hybrid DFT (HSE06) gives Sn2Pb3Si3 (Amm2) (remark: doubtful: the cell and its end members may not have kept one structure) an energy of mixing from Sn5Si3 and Pb5Si3 in the Amm2 structure of 36.60 meV/atom.